Computed values

formula & system & theory & result \\
\hline
TS3 for Ge-Si bond rupture by H2O with NH3 assistance in Ge(OH)3-SiH3, a cluster representing SiGe, in water & 3 further explicit waters, etchant at 1 mol/L, associative path; at this point: H transfer & ωB97M-V/SMD//B3LYP-D4 & intrinsic atomic orbital charge on the central Ge 1.75 e; intrinsic atomic orbital charge on the leaving Si -0.05 e \\
TS3 structure on the aqueous-phase pathway for Ge–Si scission of Ge(SiH3)(OH)2-SiH3 (a molecular model of SiGe) by the OH⁻ anion & 1 further explicit water, etchant at 1 mol/L, associative path; at this point: H transfer & ωB97M-V/SMD//B3LYP-D4 & intrinsic atomic orbital charge on the central Ge 1.30 e; intrinsic atomic orbital charge on the leaving Si -0.01 e \\
second transition state in the aqueous cleavage of the Ge-Ge bond of GeH2(GeH3)-GeH3 (a cluster model of germanium) by water & 6 further explicit waters, in pure water, direct path with no adduct; at this point: H transfer & ωB97M-V/SMD//B3LYP-D4 & intrinsic atomic orbital charge on the central Ge 0.67 e; intrinsic atomic orbital charge on the leaving Ge -0.19 e \\
intermediate in the aqueous cleavage of the Ge-Ge bond of Ge(GeH3)(OH)2-GeH3 (a cluster model of germanium) by water & 6 further explicit waters, in pure water, direct path with no adduct; at this point: with the bond broken and a new group on the center & ωB97M-V/SMD//B3LYP-D4 & intrinsic atomic orbital charge on the central Ge 1.33 e; intrinsic atomic orbital charge on the leaving Ge -0.39 e \\
second intermediate in the aqueous cleavage of the Ge-Ge bond of Ge(GeH3)2(OH)-GeH3 (a cluster model of germanium) by NH2O⁻ & 3 further explicit waters, etchant at 1 mol/L, associative path; at this point: with the bond broken and a new group on the center & ωB97M-V/SMD//B3LYP-D4 & intrinsic atomic orbital charge on the central Ge 0.88 e; intrinsic atomic orbital charge on the leaving Ge -0.38 e \\